Within HSE, a neutral interstitial Ar atom in rhombohedral Sc3S2 (R-3m, no. 166) (calculated in a cell of 35 atoms) is found to have an electronic DOS in a window of about ±0.4 eV centered on the Fermi energy of 0.442 states/eV per atom. A neutral Mg-on-Ag antisite defect in trigonal Mg3Y3Ag2Zn (P31m, no. 157) (calculated in a cell of 27 atoms) was studied in HSE12, where its electronic DOS in a window of about ±0.4 eV centered on the Fermi energy equals 0.535 states/eV per atom.